We ran HSE on hydrogen interstitial (H_i) in a-In-Ga-Zn-O with In:Ga:Zn = 4:1:1 (O of the OH group coordinated to 2 In + 1 Ga, avg. of 3 sites, εF at CBM, vs. 1/2 H2) (remark: a learned potential made the glass; not checked against measurements) and found that its formation energy at charge +1 is -1.17 eV.
We ran r²SCAN on the Ti_Si–C_i center in 4H-silicon carbide (4H, +2 charge state, an Si site coordinated by 4 C (1.88–1.89 Å) and an C site coordinated by 4 Si (1.89 Å)) (remark: such values missed their lab check) and found that its C 1s binding energy shift relative to defect-free bulk in the initial-state approximation (single atom 1.1 Å from the defect centre) is 2.78 eV, its C 1s binding energy shift relative to defect-free bulk in the initial-state approximation (single atom 1.9 Å from the defect centre) is 2.57 eV, its initial-state C 1s core-level shift (CLS) in binding energy vs. pristine bulk, mean over 2 atoms 2.1 Å from the defect centre is 0.54 eV, its C 1s binding energy shift relative to defect-free bulk in the initial-state approximation (single atom 2.5 Å from the defect centre) is 0.58 eV, its C 1s BE(defective) − BE(pristine), initial state only, 2-atom mean for the lower-valued of 2 kinds of site at 3.3 Å from the defect centre is 0.81 eV and its initial-state C 1s core-level shift (CLS, binding-energy scale) from pristine bulk for one atom in the shell 3.3 Å from the defect center, higher in value of the shell's 2 site classes is 1.79 eV.